Compound, System, Functional, Remark, Result
(001)-oriented monoclinic HfO2 with an aminated surface of 3.8 NH2 bridges and 3.8 OH bridges per nm², "MoO2Cl2 adsorbed on a full inhibitor layer of aniline (bound by aniline + NH2* → C6H6N* + NH3; 3.8 per nm²), lateral cell area: 1.06 nm²", HSE06-D3(BJ)//r2SCAN+rVV10, not checked against measurements; the slab has a lower form, molecular adsorption energy (negative if bound) -0.72 eV
"amorphous MoO3, OH coverage 4.1 nm⁻² (native MoOx model)", "reaction Ru(EtCp)2 → C14H17Ru* + H* (by C-H scission, and then H2O leaves to the gas; Ru(EtCp)2 = bis(ethylcyclopentadienyl)ruthenium) at a full inhibitor layer of butanethiol (bound by BuSH + OH* → C4H9S* + H2O; 4.1 per nm²), less one molecule per cell,, 1.46 nm² surface unit cell, gas-phase pressure of 10 Pa", transition-state theory on r2SCAN+rVV10, not checked against measurements; one patch of a glass that a learned potential made; with estimated vibrations, log10 of the prefactor of the reaction from the adsorbed state in s⁻¹ (250 °C) 11.2; log10 of the rate constant of the reaction from the adsorbed state in s⁻¹ (250 °C) -6.8